DFT results

With SOGGA, we obtain for neutral H in an interstitial position (Hᵢ) in Cu₂Ni₃Ge₂ (copper nickel germanide) (space group R-3m, no. 166) (28 atoms per supercell, pure elements as reference) (remark: doubtful: it includes the strain energy of another functional's geometry) an energy of formation of 0.19 eV.

Calculations on a neutral C vacancy (V_C) (site 2 of 2) in Ti₄C₃O (space group Cmmm, no. 65) (32 atoms per supercell, pure elements as reference) with r2SCAN+D3(BJ)-ATM yield an energy of formation of 1.26 eV.